MgCu5Zn2 (Immm) by r²SCAN => Drude plasma energy ħΩ_p 7.75 eV, Fermi velocity vF (rms) 10.2 ×10⁵ m/s, product of resistivity and mean free path 8.68 ×10⁻¹⁶ Ω m², minimum plasma frequency 7.56 eV, ħω_p (max) 7.95 eV, resistivity × MFP along the best axis 8.37 ×10⁻¹⁶ Ω m²